amorphous 75SiO₂–15La₂O₃–10Al₂O₃ (mol%) by r²SCAN+rVV10 (remark: a learned potential made the glass; this method failed its lab check; its conductivities tend to be low) → κAF(100 K) 0.375 W/m-K, κAF(150 K) 0.511 W/m-K, κAF(200 K) 0.606 W/m-K, κAF(250 K) 0.676 W/m-K, κAF(400 K) 0.800 W/m-K, κAF(500 K) 0.845 W/m-K